At the DFT (r2SCAN) level, BaSr3Sn4O12 in Pm shows a bulk elastic modulus of 160 GPa.
According to DFT (r2SCAN), Sc2TaC2 in C2/c has a bulk elastic modulus of 149 GPa.
At the DFT (r2SCAN) level, NaCu3V4O12 in Im-3 shows a bulk elastic modulus of 238 GPa.
At the DFT (r2SCAN) level, La2RhAu3Al4 in P-4m2 shows a bulk elastic modulus of 106 GPa.
At the DFT (r2SCAN) level, YbFe2Al10 in Cmcm shows a bulk elastic modulus of 99 GPa.
At the DFT (r2SCAN) level, BaSr2Mg in I4/mmm shows a bulk elastic modulus of 13 GPa.
According to r2SCAN+U, Cr3O4 in I41/amd has a bulk elastic modulus of 171 GPa.
According to DFT (r2SCAN), CaHfRh4Si4 in P4/mmm has a bulk elastic modulus of 166 GPa.
According to r2SCAN+U, AgV2(PO4)(P2O7) in C2/c has a bulk elastic modulus of 107 GPa.
According to DFT (r2SCAN), Sc5Ni4Ir in P4/mmm has a bulk elastic modulus of 127 GPa.
At the r2SCAN+rVV10 level, CsErZnTe3 in Cmcm shows a bulk elastic modulus of 24 GPa.
According to DFT (r2SCAN), Sc4Co3Ga in P4/mmm has a bulk elastic modulus of 95 GPa.